Simulation summary

Formula  Symmetry  Theory  Result  experimental value
Cr2SeSBr2  Pmm2, no. 25  r2SCAN+rVV10  electron mass within layers 0.40 m_e; electron density of states mass 2.7 m_e; effective density of conduction states at 300 K 1.1e+20 per cm³; distance to the next conduction band of its spin 0.00 eV; distance to the conduction bottom of the other spin 1.19 eV; hole mass 0.65 m_e  -
α-SnSe  Pnma  r2SCAN+rVV10  electron mass within layers 0.18 m_e; electron density of states mass 0.43 m_e; effective density of conduction states at 300 K 7e+18 per cm³; distance to the next conduction band 0.64 eV; hole mass 0.35 m_e; hole mass within layers 0.27 m_e  hole mass = 0.15 m_e (orthorhombic, density-of-states)
InTeI  P2_1/c, no. 14  r2SCAN+rVV10  electron mass within layers 0.67 m_e; electron density of states mass 0.87 m_e; effective density of conduction states at 300 K 2e+19 per cm³; distance to the next conduction band 0.09 eV; hole mass 1.1 m_e; hole mass within layers 1.2 m_e  -
Ba2(ClO2)4·7H2O  C2/c  r2SCAN+rVV10  electron mass within layers 5.4 m_e; electron density of states mass 5.3 m_e; effective density of conduction states at 300 K 3.1e+20 per cm³; distance to the next conduction band 0.06 eV; hole mass 4.1 m_e; hole mass within layers 2.7 m_e  -
AlSbO3  P2_12_12_1, no. 19  r2SCAN+rVV10  electron mass within layers 1.8 m_e; electron density of states mass 3.0 m_e; effective density of conduction states at 300 K 1.3e+20 per cm³; distance to the next conduction band 0.00 eV; hole mass 5.1 m_e; hole mass within layers 5.3 m_e  -
Sr(OH)2·H2O  Pmc2_1, no. 26  r2SCAN+rVV10  electron mass within layers 0.50 m_e; electron density of states mass 0.50 m_e; effective density of conduction states at 300 K 8.9e+18 per cm³; distance to the next conduction band 1.81 eV; hole mass 3.9 m_e; hole mass within layers 2.7 m_e  -
AgC4N3 (silver tricyanomethanide)  Ima2, no. 46  r2SCAN+rVV10  electron mass within layers 5.6 m_e; electron density of states mass 13 m_e; effective density of conduction states at 300 K 1.2e+21 per cm³; distance to the next conduction band 0.00 eV; hole mass 2.3 m_e; hole mass within layers 1.7 m_e  -
Ti(SO4)2·2H2O  P2_1/c, no. 14  r2SCAN+rVV10  electron mass within layers 6.9 m_e; electron density of states mass 7.8 m_e; effective density of conduction states at 300 K 5.5e+20 per cm³; distance to the next conduction band 0.00 eV; hole mass 5.3 m_e; hole mass within layers 4.7 m_e  -
Ba(NH3)2Se2  P-1, no. 2  r2SCAN+rVV10  electron mass within layers 0.83 m_e; electron density of states mass 0.70 m_e; effective density of conduction states at 300 K 1.5e+19 per cm³; distance to the next conduction band 0.36 eV; hole mass 1.4 m_e; hole mass within layers 0.95 m_e  -
Sr(XeF2)3(PF6)2  C2/m, no. 12  r2SCAN+rVV10  electron mass within layers 3.5 m_e; electron density of states mass 2.9 m_e; effective density of conduction states at 300 K 1.2e+20 per cm³; distance to the next conduction band 0.16 eV; hole mass within layers 48 m_e; hole density of states mass 21 m_e  -
NpSeBr  Pmmn, no. 59  r2SCAN+rVV10  electron mass within layers 3.6 m_e; electron density of states mass 5.9 m_e; effective density of conduction states at 300 K 3.6e+20 per cm³; distance to the next conduction band of its spin 0.00 eV; hole mass 3.0 m_e; hole mass within layers 2.0 m_e  -
RbMoH2Cl8  P-1, no. 2  r2SCAN+U+rVV10  electron mass within layers 3.0 m_e; electron density of states mass 2.6 m_e; effective density of conduction states at 300 K 1.1e+20 per cm³; distance to the next conduction band of its spin 0.11 eV; distance to the conduction bottom of the other spin 0.79 eV; hole mass 6.7 m_e  -
PSe2  C2/m  r2SCAN+rVV10  electron mass within layers 0.25 m_e; electron density of states mass 0.69 m_e; effective density of conduction states at 300 K 1.4e+19 per cm³; distance to the next conduction band 0.32 eV; hole mass 0.25 m_e; hole mass within layers 0.17 m_e  -
C18H6Ag2N14  P2_1/c, no. 14  r2SCAN+rVV10  electron mass within layers 13 m_e; electron density of states mass 14 m_e; effective density of conduction states at 300 K 1.3e+21 per cm³; distance to the next conduction band 0.00 eV; hole mass 16 m_e; hole mass within layers 12 m_e  -
CrSAt  Pmmn  r2SCAN+rVV10  electron mass within layers 0.52 m_e; electron density of states mass 2.5 m_e; effective density of conduction states at 300 K 9.9e+19 per cm³; distance to the next conduction band of its spin 0.00 eV; distance to the conduction bottom of the other spin 1.12 eV; hole mass 0.61 m_e  -
CdSnCl4  P2/m, no. 10  r2SCAN+rVV10  electron mass within layers 0.50 m_e; electron density of states mass 1.3 m_e; effective density of conduction states at 300 K 3.9e+19 per cm³; distance to the next conduction band 0.25 eV; hole mass 2.0 m_e; hole mass within layers 1.5 m_e  -